DFT results

At the PBE+SOC level, CsNaH2 (space group #166) shows an electron effective mass m* of 0.47 mₑ.
At the GGA-PBE level, HfMoN2 (space group #174) shows a cell volume per atom of 11.8 Å3/atom.
According to MACE-MPA-0 (machine-learned potential), Ge2O3 (space group #14) has a cell volume per atom of 11.6 Å3/atom.
According to vdW-DF-cx, HfPtS4 (space group #10) has a cell volume per atom of 19.9 Å3/atom.